First-principles data

Ga₆AlAsSb₆ (Imm2), uniaxial [100] strain of +1%, laterally clamped; SG4; E_strained − E_unstrained 0.772 meV per atom; σ_uniaxial (tensile > 0) 1.012 GPa
Sn₆SiC (P3m1), biaxially strained by +1.5% in the (0001) plane, cell otherwise fixed; GFN1-xTB (tight binding); E_strained − E_unstrained 4.361 meV per atom; mean in-plane normal stress in the tension-positive convention 1.666 GPa
LiHSe (Cc), uniaxial strain ε = +1.6% along [001]; PET-OMat-S (machine-learned potential); E_strained − E_unstrained 0.353 meV per atom; σ_uniaxial (tensile > 0) 0.379 GPa
cubic BN, biaxially strained by -1% in the (111) plane; BLYP+D3(BJ); E_strained − E_unstrained 3.967 meV per atom; mean in-plane normal stress in the tension-positive convention -10.71 GPa
MgCu₂SiSeTe₃ (Cm), biaxially strained by +2.25% in the (001) plane; PET-MAD-S 1.6 (machine-learned potential); E_strained − E_unstrained 4.905 meV per atom; mean in-plane normal stress in the tension-positive convention 1.308 GPa
Bi2SiO5 (Cmc21), +2.4% shear strain between [001] and [010]; r²SCAN; E_strained − E_unstrained 1.221 meV per atom; shear stress component 1.185 GPa
1T-HfS₂ (P3̄m1), uniaxial strain ε = +1.5% along [112̄0]; PET-OMat-S+D3(BJ) (machine-learned potential); E_strained − E_unstrained 1.910 meV per atom; σ_uniaxial (tensile > 0) 1.882 GPa
hexagonal La₂O₃, biaxially strained by +2.4% in the (101̄0) plane; PET-OMat-S (machine-learned potential); E_strained − E_unstrained 5.246 meV per atom; mean in-plane normal stress in the tension-positive convention 2.029 GPa
stannite Cu2ZnGeSe4 (I-42m), -1.2% uniaxial strain along [100]; PBEsol; E_strained − E_unstrained 0.459 meV per atom; σ_uniaxial (tensile > 0) -0.574 GPa
Hf₂TaSe₃Te₃ (P3m1), biaxially strained by -4.5% in the (0001) plane; HSE06+D3(BJ); E_strained − E_unstrained 44.55 meV per atom; mean in-plane normal stress in the tension-positive convention -6.667 GPa
Be4Se3O (P-43m), -1% uniaxial strain along [110]; PET-OMat-S (machine-learned potential); E_strained − E_unstrained 0.783 meV per atom; σ_uniaxial (tensile > 0) -1.718 GPa
ZnSnF₆ (R3̄), biaxially strained by -1.5% in the (0001) plane; PBEsol; E_strained − E_unstrained 0.468 meV per atom; mean in-plane normal stress in the tension-positive convention -0.379 GPa
Cr₂Co (Fd3̄m), biaxially strained by -1% in the (111) plane; PET-MAD-S 1.6 (machine-learned potential); E_strained − E_unstrained 2.974 meV per atom; mean in-plane normal stress in the tension-positive convention -4.270 GPa
Pd₄S (P4̄2₁c), uniaxial [100] strain of +3.6%, laterally clamped; PET-OMat-S (machine-learned potential); E_strained − E_unstrained 11.20 meV per atom; σ_uniaxial (tensile > 0) 6.184 GPa
Si₄C₃Ge (I4̄2m), uniaxial strain ε = +1% along [110]; PBEsol; E_strained − E_unstrained 1.164 meV per atom; σ_uniaxial (tensile > 0) 3.057 GPa
Cs₂MgH₄ (I4/mmm), biaxially strained by +1.2% in the (100) plane; PBEsol+D3; E_strained − E_unstrained 0.717 meV per atom; mean in-plane normal stress in the tension-positive convention 0.502 GPa
ordered Sn₀.₂₅Si₀.₂₅Ge₀.₅ (R3m), biaxially strained by -1.5% in the (0001) plane; r²SCAN; E_strained − E_unstrained 5.762 meV per atom; mean in-plane normal stress in the tension-positive convention -2.426 GPa
FeSi-type CoSi, uniaxial strain ε = +3% along [111]; r²SCAN; E_strained − E_unstrained 9.333 meV per atom; σ_uniaxial (tensile > 0) 9.277 GPa
Cd2Zn4S3Se3 (P3m1), +1% biaxial strain in the (10-10) plane; r²SCAN; E_strained − E_unstrained 1.579 meV per atom; mean in-plane normal stress in the tension-positive convention 1.093 GPa
In₂GaAlSe₄ (C2), biaxially strained by +4.5% in the (001) plane; PBEsol; E_strained − E_unstrained 13.81 meV per atom
HgTl₂PbCl₄ (C2/m), biaxially strained by -2% in the (100) plane; r²SCAN; E_strained − E_unstrained 1.936 meV per atom; mean in-plane normal stress in the tension-positive convention -0.502 GPa
chalcostibite CuSbS2 (Pnma), -2.4% biaxial strain in the (001) plane, other dimensions held; PET-OMat-S+D3(BJ) (machine-learned potential); E_strained − E_unstrained 10.46 meV per atom; mean in-plane normal stress in the tension-positive convention -3.686 GPa
Pd₂Tl₃ (P3̄m1), biaxially strained by -2.4% in the (101̄0) plane, cell otherwise fixed; PET-OMat-S (machine-learned potential); E_strained − E_unstrained 12.22 meV per atom; mean in-plane normal stress in the tension-positive convention -3.841 GPa
rock-salt PbSe (Fm-3m), -2.4% uniaxial strain along [111]; PET-OMAD-S (machine-learned potential); E_strained − E_unstrained 1.395 meV per atom; σ_uniaxial (tensile > 0) -0.637 GPa
NaLiIn₂Te₄ (I4̄), strained +3% in shear between [001] and [100]; PBEsol+D3(BJ); E_strained − E_unstrained 0.659 meV per atom; shear stress component 0.214 GPa
MgCdZn₃S₅ (R3m), biaxially strained by +2% in the (0001) plane; PBEsol; E_strained − E_unstrained 6.367 meV per atom; mean in-plane normal stress in the tension-positive convention 2.391 GPa
Cd₂Zn₄SeS₅ (P1), uniaxial strain ε = +2% along [001]; PBEsol; E_strained − E_unstrained 2.016 meV per atom; σ_uniaxial (tensile > 0) 1.530 GPa
ordered MgSe₀.₅Te₀.₅ (R3̄m), biaxially strained by -2.4% in the (0001) plane, cell otherwise fixed; WC; E_strained − E_unstrained 11.41 meV per atom; mean in-plane normal stress in the tension-positive convention -3.443 GPa
Ge2Si (I41/amd), -1% biaxial strain in the (110) plane; Tersoff (force field); E_strained − E_unstrained 2.122 meV per atom; mean in-plane normal stress in the tension-positive convention -1.581 GPa
Zn₇S₃Te₄ (Imm2), strained +4.5% in shear between [001] and [100]; r²SCAN; E_strained − E_unstrained 5.893 meV per atom; shear stress component 1.716 GPa
Cu₂GaBS₄ (I4̄), uniaxial strain ε = +4.5% along [100]; PBEsol; E_strained − E_unstrained 8.776 meV per atom; σ_uniaxial (tensile > 0) 4.023 GPa
Ca2SnF8 (C2/m), +1.5% shear strain between [010] and [001]; PBEsol; E_strained − E_unstrained 0.149 meV per atom; shear stress component 0.230 GPa